Computed values

Pt₂Si₃ (P6₃/mmc), gold atom occupying a silicon lattice site (AuSi) (4-fold site), 1 out of 18 | r2SCAN meta-GGA | D(E) averaged from about 0.4 eV below to about 0.4 eV above E_F: 0.254 states/eV per atom
Ca₃PbH₂(110) slab (Cmcm), 13.9 Å thick film | r2SCAN meta-GGA | ionization potential: 2.92 eV
Mg₂AgGaSe₄(100) slab (I-42m), 6.0 Å thick film | mBEEF (remark: doubtful: it includes the strain energy of another functional's geometry) | surface energy γ: 0.64 J/m²
Co₃Pt₂Ni₄ (C2/m) | DFT (PBEsol) | lowest optical phonon frequency at Γ (imaginary shown as negative): 93.47 1/cm
Mg3WRh4 (I4/mmm) | r2SCAN meta-GGA | cell parameter a: 4.357 Å | cell length c: 12.40 Å | D_calc: 9.430 g/cc | mean nearest-neighbour (NN) spacing: 2.649 Å | separation of the closest pair of atoms: 2.634 Å
rhombohedral perovskite LaGaO₃, silver atom occupying a gallium lattice site (AgGa), 1 out of 8 | HSE06 hybrid DFT | cell parameter a: 5.566 Å | cell length c: 13.39 Å | doped-site bond distance d_avg, averaged over the 6 nearest neighbours: 2.113 Å | change in cell volume per atom: 2.001 %
wurtz-stannite MgCu₂SiS₄, indium atom occupying a silicon lattice site (InSi), 1 out of 4 | optPBE-vdW | substitutional energy: 0.93 eV
TiRu₃RhAl₃(110) slab (P4mm), 4.2 Å thick film | HSE06 hybrid DFT | computed band-gap energy: 0.00 eV
La₂RuSi(11-20) slab (R3m), 10.4 Å thick film | PET-MAD-S 1.6 (machine-learned potential) | surface energy γ: 0.99 J/m²
Ba₃FeO₄ (R-3c), gallium atom occupying an iron lattice site (GaFe), 1 out of 4 | r2SCAN meta-GGA | largest local magnetic moment (spin contribution): 3.214 Bohr magnetons
β-Si₃N₄ | DFT (PBEsol) | computed widest band gap in the vicinity of the Fermi level: 4.185 eV | computed gap between the highest occupied and lowest unoccupied levels: 4.185 eV; vs measured: Si3N4 (amorphous): band gap 5.0 eV (298 K)
Sc₃IrRh₂Sn₃ (P-62m) | rev-vdW-DF2 | D(E) averaged from about 0.2 eV below to about 0.2 eV above E_F: 0.665 states/eV per atom
K2NiF4-type Sr₂RuO₄, potassium atom occupying a strontium lattice site (KSr), 1 out of 10 | HSE06 hybrid DFT | D(E) averaged from about 0.4 eV below to about 0.4 eV above E_F: 0.355 states/eV per atom
MnB(001) slab (Cmcm), 4.4 Å thick film | DFT (PBEsol) | D(E) averaged from about 0.2 eV below to about 0.2 eV above E_F: 0.459 states/eV per atom | spin polarisation near the Fermi level: -2.34 % | largest local magnetic moment (spin contribution): 2.482 Bohr magnetons
Sr₆AgCu (P-31c) | SOGGA | D(E) averaged from about 0.4 eV below to about 0.4 eV above E_F: 0.944 states/eV per atom
BeSnSb₂, thin film exposing the (110) face, around 11 Å in thickness, indices relative to the ordered structure's axes, outermost Sb exchanged for As | r2SCAN meta-GGA | ionization potential: 4.83 eV
Sc4Rh2CoPd (R-3m), (10-10) surface, 5.2 Å film | HSE06 hybrid DFT (remark: doubtful: it includes the strain energy of another functional's geometry) | surface energy γ: 1.75 J/m²
Zr₂PtGa₃ (P6₃/mmc), neutral boron interstitial defect (Bᵢ), 36-atom supercell, referenced to the pure elements | optB88-vdW (remark: doubtful: it includes the strain energy of another functional's geometry) | ΔE_f: 1.88 eV
SnSiGe₂C (Cm) | BLYP (remark: doubtful: it includes the strain energy of another functional's geometry) | E_form: 0.57 eV/atom
ScHf5C6 (C2/m), (010) surface, 9.8 Å film | DFT (PBEsol) | D(E) averaged from about 0.2 eV below to about 0.2 eV above E_F: 0.378 states/eV per atom
CaWO₄(010) slab (P2/c), 5.8 Å thick film | HSE12+SOC | computed minimum vertical band gap: 6.542 eV
Ga4NPAs2 (P-4m2), neutral N-on-P antisite, 32-atom cell | r2SCAN meta-GGA | average outward displacement of the defect's nearest neighbors: -0.284 Å | max. displacement of host atoms: 0.284 Å
Sn₂CN₂O (Pccn), selenium atom occupying a nitrogen lattice site (SeN), 1 out of 16 | HSE06 hybrid DFT | computed widest band gap in the vicinity of the Fermi level: 1.039 eV | computed gap between the highest occupied and lowest unoccupied levels: 0.000 eV
Mn₃Cu₄Ge₂ (P-62m) | DFT (PBEsol) | lowest optical phonon frequency at Γ (imaginary shown as negative): 89.01 1/cm
Y4N2STe2 (C2/m) | r2SCAN meta-GGA | onset energy of strong light absorption (abs. coeff. 10/μm): 2.764 eV | spectral reflectance at 589 nm: 24.16 % | n(589 nm): 2.923 | extinction coefficient at 589 nm: 0.161 | n(193 nm): 2.031 | extinction coefficient at 193 nm: 1.868
Ca₃Mg₃In₂ (P-62m) | PET-OMat-S (machine-learned potential) | cell volume per atom: 30.0 A^3/atom
SrPt₂Si (P3₂12), lanthanum atom occupying a strontium lattice site (LaSr), 1 out of 9 | HSE06 hybrid DFT | D(E) averaged from about 0.4 eV below to about 0.4 eV above E_F: 0.316 states/eV per atom
TiIr₃ (P6₃/mmc) | r2SCAN+SOC | D(E) averaged from about 0.4 eV below to about 0.4 eV above E_F: 0.796 states/eV per atom
NbVAu (Cmmm) | TPSS (remark: doubtful: it includes the strain energy of another functional's geometry) | formation energy referenced to the Fmmm phases of Nb₂Au and V₂Au: 19.43 meV/atom
Sr₅Se₄Te(100) slab (I4/m), 14.9 Å thick film | HSE12s+SOC | EA: 2.14 eV
Cs₃ClBr₂(10-10) slab (P-3m1), 4.3 Å thick film | HISS | computed band-gap energy: 4.81 eV
Ba4BO7 (P1), close pair | HSE06 hybrid DFT | computed widest band gap in the vicinity of the Fermi level: 1.723 eV | computed gap between the highest occupied and lowest unoccupied levels: 1.113 eV